Q: What does r2SCAN give for Na on Si's site in 3C-SiC in F-43m (neutral, 3 unpaired electrons)?
A: The Na–C distance to the 4 nearest C neighbors is 2.20 Å and the radial force constant k_r between Na and each of its 4 nearest C neighbours is 5.4 eV/Å².